Simulation summary

| compound | symmetry | system | method | result |
|---|---|---|---|---|
| ScInF6 | R-3 | - | r2SCAN meta-GGA | volume 15 Å³ per atom |
| MgHfVN3 | P21/m | - | r2SCAN meta-GGA | magnetic moment 0.0 μB per atom |
| CrAu5 | P-3m1 | - | r2SCAN meta-GGA | magnetic moment 0.8 μB per atom |
| AgBi3 | P-3m1 | - | r2SCAN+rVV10 | formation energy 0.0 eV per atom |
| ZrMnOs | Imma | - | r2SCAN+DMFT at 600 K with a fixed double counting, paramagnetic | paramagnet's gap by DMFT 0.0 eV; largest instantaneous local moment along one axis by DMFT 2.44 μB; paramagnet's largest lasting local moment along one axis by DMFT 1.44 μB |
| NbVSe8 | P422 | double counting: fixed, bands: r2scan, kelvin: 600 | r2SCAN+DMFT at 600 K with a fixed double counting | magnetic ions' share of the states at the poorer edge of the gap by DMFT, taken as 0 if there is no gap or a wide band sets it 0.00 % |
| MoAu3P2 | P21/m | - | r2SCAN+rVV10 | formation energy -0.2 eV per atom |
| Mn4SiB2(111) surface | Cmmm | - | r2SCAN meta-GGA | surface energy 1.8 J/m² |